Ni3CuC [Pm-3m]
functional: r²SCAN
ΔHf: 0.1 eV/atom

LiBiO3 [R3c]
functional: r²SCAN
ΔHf: -1.3 eV/atom

In2SnO5 [Cmcm]
functional: HSE
ΔHf: -1.6 eV/atom

Li7AlNb2O10 [P-1]
functional: r²SCAN
ΔHf: -2.7 eV/atom

NiNbO4 [C2/m]
functional: r²SCAN
ΔHf: -2.1 eV/atom

In7Te8I5 [P1]
functional: r2SCAN+rVV10
ΔHf: -0.5 eV/atom

Nb3B2 [P4/mbm]
functional: MS2
ΔHf: -0.6 eV/atom

NaSbO2(OH)2 [C2/m]
functional: r2SCAN+rVV10
ΔHf: -1.5 eV/atom

AlGeSe [R-3m]
functional: r2SCAN+rVV10
ΔHf: -0.5 eV/atom

monazite CePO4
functional: r2SCAN+U
ΔHf: -3.4 eV/atom
measured: formation enthalpy = -3.349 eV/atom (monoclinic)

WCoP [P-62m]
functional: r²SCAN
ΔHf: -0.4 eV/atom

Lu8YAl7O24 [P-1], NSP calculation
functional: PBE0
ΔHf: -3.4 eV/atom

RaBa3SrO(O2)4 [P4/nmm]
functional: r²SCAN
ΔHf: -2.2 eV/atom

Ta5Si11 [C222]
functional: r²SCAN
ΔHf: -0.4 eV/atom

CrW2Mo2O15 [P-1]
functional: r2SCAN+rVV10
ΔHf: -2.1 eV/atom

Pt4CuAl [P2/m]
functional: r²SCAN
ΔHf: -0.5 eV/atom

Mg3Zn8SiTe12 [P1]
functional: HSEsol
ΔHf: -0.6 eV/atom

Ta2Ga5Al [I-4m2]
functional: r2SCAN+rVV10
ΔHf: -0.2 eV/atom

SnAs2O5 [Pbcn]
functional: r²SCAN
ΔHf: -1.4 eV/atom

CrB-type ZrAl [Cmcm]
functional: r²SCAN
ΔHf: -0.5 eV/atom
measured: formation enthalpy = -85 kJ/mol

Hf2Al4C5 [R-3m]
functional: HSE
ΔHf: -0.5 eV/atom

Tl2OsO5 [P21/c]
functional: r²SCAN
ΔHf: -1.0 eV/atom

Ba2FeS4 [P21/m]
functional: r2SCAN+rVV10
ΔHf: -1.6 eV/atom

Na2AlO2 [R-3m]
functional: r²SCAN
ΔHf: -2.1 eV/atom